{"compound": "Mo(110) (clean surface)", "system": "C atom (in C2H5N; bonded to 3 H and N) of the adsorbed product of the step NMe2* → MeN=CH2* + H* (earlier: NMe2 is adsorbed alone), coverage 0.89 per nm²", "method": "RPBE ΔSCF on r2SCAN+rVV10 geometries", "remark": "not checked against measurements; the product may have lower forms", "core-level C 1s binding-energy shift (relative to C bonded to 3 H and N in gaseous HNMe2, after adding the adsorbate-free surface's work function) [eV]": -1.48}
{"compound": "amorphous SiO2 with 4.1 Si-CH3 per nm²", "system": "Ta atom (bonded to 5 Cl, and to O of the surface) of intact adsorbed TaCl5, coverage 0.69 per nm²", "method": "r2SCAN+rVV10", "remark": "one small patch, and a learned potential made the glass", "shortest bond length Ta-Cl [Å]": 2.25, "longest bond length Ta-Cl [Å]": 2.34, "bond length Ta-O (to the surface) [Å]": 2.50, "height above the adsorbate-free surface's top heavy atom [Å]": 1.5}
{"compound": "amorphous InGaZnO4", "system": "O atom (neighbours Ga at 1.80 Å (which has 4 O), Zn at 1.99 Å (4 O), Zn at 2.04 Å (5 O)), defect-free, quenched sample 1, rearranged to a lower form, 1 eV broadening, energy scale calibrated to ZnO's measured peak", "method": "LAK with a full core hole on r2SCAN geometries", "remark": "such values missed their lab check; a learned potential made the glass", "onset of the O K-edge absorption (where the cross-section reaches 0.25 Mb) [eV]": 531.57, "centroid of the O K-edge absorption (over 528 to 548 eV) [eV]": 538.57, "peak energy of the O K-edge absorption (1st of 2 peaks) [eV]": 536.3, "peak energy of the O K-edge absorption (2nd of 2 peaks) [eV]": 538.1}
{"compound": "niobium arsenide (NbAs)", "space_group": "I4₁md", "system": "freestanding [100]-oriented nanowire, 1.25 nm in diameter,, 24 atoms per repeat, as Nb12As12", "method": "PBEsol on rescaled r2SCAN geometries", "remark": "partly reconstructed from the ideal cut; functionals differ widely on its moments; its moments gain little, and may vanish with more k-points", "density of states at the Fermi level [states/(eV atom)]": 0.744}
{"compound": "cleavage of the Si–C bond in Si(OH)₂F-CH₂SiH₃ (model cluster for SiC or SiCO) by aqueous OH⁻", "system": "3 further explicit waters, etchant at 1 mol/L, associative path", "method": "ωB97M-V/SMD//B3LYP-D4", "remark": "this method missed its lab check", "Gibbs energy of the reactant complex relative to the separated reactants (25 °C) [kJ/mol]": -20.8, "Gibbs energy of the first transition state relative to the separated reactants (Si-O forms and 2 H transfers, 25 °C) [kJ/mol]": 37.5, "Gibbs energy of the intermediate relative to the separated reactants (adduct, 25 °C) [kJ/mol]": -0.8, "Gibbs energy of the second transition state relative to the separated reactants (Si-C breaks and H transfer, 25 °C) [kJ/mol]": 94.3, "Gibbs energy of the product complex relative to the separated reactants (25 °C) [kJ/mol]": -97.6}
{"compound": "gaseous ZnH(hmds)", "system": "name: (bis(trimethylsilyl)amido)hydridozinc", "method": "ωB97M-V//ωB97X-D3(BJ)", "remark": "the ion is at best metastable", "Zn 4s share of the extra electron's orbital in the relaxed anion [%]": 39, "H 1s share of the extra electron's orbital in the relaxed anion [%]": 19, "N 2p share of the extra electron's orbital in the relaxed anion [%]": 5, "share of the extra electron's orbital in the relaxed anion that lies outside the free atoms' occupied shells [%]": 31, "root-mean-square radius of the extra electron's orbital in the relaxed anion [Å]": 2.2}
{"compound": "tetragonal HfO₂ (P42/nmc) whose cation sites are 12.5% Gd and 6.25% Ti and whose O sites are 3.12% vacant for charge compensation", "system": "stress-free, one quasi-random Hf26Gd4Ti2O62 cell", "method": "LDA", "remark": "the same calculation in r2SCAN+rVV10 missed its lab check; the polar phase is strongly distorted; the tetragonal cell is distorted, and is tetragonal only on average; nearer to cubic than to tetragonal", "energy relative to the polar Pca21 phase [meV per formula unit]": -38.4}
{"compound": "the aqueous cleavage of the Si-Si bond of SiH3-SiH3 (a cluster model of silicon) by NH3", "system": "3 further explicit waters, etchant at 1 mol/L, direct path with no adduct", "method": "r2SCAN-D4/SMD//B3LYP-D4", "remark": "this method missed its lab check; the change with temperature is unreliable", "log10 of the Eyring rate per bond in s⁻¹ (80 °C, 1 mol/L of etchant)": -10.1}
{"compound": "Al6Re", "space_group": "Cmcm", "system": "Re vacancy", "method": "r2SCAN + dilute-defect thermodynamics", "remark": "not checked against measurements", "effective formation energy at low temperature (stoichiometric crystal) [eV]": 1.23}
{"compound": "2% biaxially tensile-strained free-standing ML 2H-WS₂ containing one Cl_S defect", "method": "HSE06", "remark": "such sites, shapes and spins missed their lab check", "net spin moment (charge +1) [μB]": 0.0, "distance from the Cl atom to its nearest neighbour, W (charge +1) [Å]": 2.48, "Bader charge of the Cl atom (charge +1) [e]": -0.54, "net spin moment (charge 0) [μB]": 1, "distance from the Cl atom to its nearest neighbour, W (charge 0) [Å]": 2.49, "Bader charge of the Cl atom (charge 0) [e]": -0.56}
{"compound": "bare (1̄11) surface of monoclinic ZrO₂", "system": "O atom (bonded to H and C, and to Zr of the surface; donating an H bond to O) of intact adsorbed MeOH, coverage 0.75 per nm²", "method": "PBEsol ΔSCF on r2SCAN+rVV10 geometries", "remark": "its lab check passed, but had no case like this", "core-level O 1s binding energy (from the vacuum level of the adsorbate-free surface, calibrated to one measured line) [eV]": 537.84, "core-level O 1s binding-energy shift (relative to the substrate's own line) [eV]": 2.50}
{"compound": "atomic zinc overlayer on the copper (111) surface", "system": "0.9 nm² cell", "method": "harmonic free energies on rev-vdW-DF2", "remark": "not checked against measurements; rough, and ignores reactions; a lower bound, as no denser layer was counted", "equilibrium coverage (200 °C, under 10 Pa of Zn) [per nm²]": 17.7, "equilibrium coverage (300 °C, under 10 Pa of Zn) [per nm²]": 17.7, "equilibrium coverage (400 °C, under 10 Pa of Zn) [per nm²]": 17.7}
{"compound": "an isolated pair of neutral Co and Cu atoms", "system": "lowest electronic state found, head-on collision, by centre-of-mass energy", "method": "scalar-relativistic PBE0", "remark": "not checked against measurements", "distance of closest approach (at 1000 eV) [Å]": 0.527, "distance of closest approach (at 3000 eV) [Å]": 0.377}
{"compound": "Ir1 Mo3", "space_group": "Pm3̄n", "method": "r2SCAN + SOC", "remark": "not checked against measurements; the lattice has imaginary phonons at 295 K in one or more functionals", "Fermi surface area summed over both spins [Å⁻²]": 27.6, "mean Fermi velocity [×10⁵ m/s]": 3.31, "density of states at the Fermi level [states/(eV atom)]": 0.989}
{"compound": "an O vacancy in amorphous In-Ga-Zn oxide (In:Ga:Zn = 3:1:1)", "system": "168-atom sample no. 3, Fermi level at the conduction band minimum, against ½O2", "method": "HSE06 (relaxed in HSE06)", "remark": "a learned potential made the glass; not checked against measurements", "formation energy at the most stable site (charge +2) [eV]": 1.80, "formation energy at the most stable site (charge 0) [eV]": 2.18}
{"compound": "AlMe2(OiPr) adsorbed on bare MgO(100)", "system": "coverage 0.71 per nm², intact", "method": "r2SCAN+rVV10", "deformation energy of the surface [eV]": 0.55, "deformation energy of the adsorbate [eV]": 0.81, "interaction energy of the deformed adsorbate and surface [eV]": -4.05, "nonlocal dispersion term of the adsorption energy [eV]": -0.50}